Calculated properties

TMS-functionalized amorphous SiO2 with 2.1 O-TMS groups/nm² and 2.1 OH groups/nm², etch step (*O)3Si(OH) + HF(g) + HF(g) → (*O)2SiF(OH) + *OH + HF(g) (HF breaking the Si-O back bond, with a second HF as the proton's relay), Si site with initial Si-O bond lengths of 1.60, 1.61, 1.62 and 1.65 Å, cleavage of the 1.60 Å bond, 1.45 nm² surface cell by HSE06-D3(BJ)//r2SCAN+rVV10 with a CCSD(T) cluster correction (remark: not checked against measurements; one patch of a glass that a learned potential made; one site of one small amorphous model) -> co-adsorption energy of the two reactant molecules (negative if bound) -0.94 eV, ΔE (separated reactants → separated products) 0.58 eV, energy of reaction from infinitely separated reactants to surface-bound products prior to desorption 0.22 eV